Crystal	Symmetry	Method	Formation energy [eV/atom]
K5PS	P4/mmm	PBEsol	-0.56
CuPtSn$_{8}$	C222	r²SCAN	-0.04